First-principles data

When the Lu1 Na1 S1 Se1(110) surface in I41md, no. 109 (slab thickness = 11.9 Å) is calculated with MACE-MPA-0 (machine-learned potential), the surface energy is 0.6 J/m².
When the Cd1 Cu2 Li1(10-10) surface in P63/mmc, no. 194 (slab thickness = 11.0 Å) is calculated with PET-MAD-S 1.6 (machine-learned potential), the surface energy is 1.3 J/m².